Simulation summary

[transition-state theory on optB88-vdW//r2SCAN+rVV10] methylated amorphous SiO2 (a model of SiOCH), with 2.8 Si-CH3 and 1.4 OH per nm², reaction O-H* + RuO4 → O-RuO3(OH)*, 1.45 nm² cell, gas at 10 Pa (remark: r2SCAN+rVV10 missed its lab check on sticking probabilities; a lower, reacted state exists; one patch of a glass that a learned potential made; the product can fall back, so it assumes a further step that takes 1 s; the slab may have a lower form; with estimated vibrations): log10 of the net rate per site in s⁻¹ at 150 °C, ignoring competing reactions = -20.4, log10 of the net rate per site in s⁻¹ at 250 °C, ignoring competing reactions = -19.0, log10 of the net rate per site in s⁻¹ at 350 °C, ignoring competing reactions = -18.0, log10 of the net rate per site in s⁻¹ at 450 °C, ignoring competing reactions = -17.3